{"compound": "cubic Ta", "space_group": "Im-3m, No. 229", "system": "gallium impurity atoms dissolved", "method": "RPBE on r2SCAN geometries", "remark": "the same calculation in r2SCAN missed its lab check on differences between solutes", "equilibrium activation energy of diffusion by vacancies, from its most stable site [eV]": 3.40}
{"compound": "Re", "space_group": "P63/mmc", "system": "dissolved Bi", "method": "r²SCAN", "remark": "this method missed its lab check on differences between solutes", "equilibrium activation energy of diffusion by vacancies, from its most stable site [eV]": 4.48}
{"compound": "hexagonal Os", "space_group": "P63/mmc, No. 194", "system": "indium impurity atoms dissolved", "method": "RPBE on r2SCAN geometries", "remark": "the same calculation in r2SCAN missed its lab check on differences between solutes", "equilibrium activation energy of diffusion by vacancies, from its most stable site [eV]": 5.42}